Calculated properties

| compound | symmetry | system | functional | remark | result |
|---|---|---|---|---|---|
| InGdO3 | P63cm, #185 | Mn_In center, 1/6 substitution | OFR2 | doubtful: it includes the strain energy of another functional's geometry | ΔE_sub -0.36 eV |
| YbB2 | P6/mmm | Ga substituting for B, 1 in 36 | HISS | doubtful | electronic DOS in a window of about ±0.4 eV centered on the Fermi energy 0.281 states/eV per atom |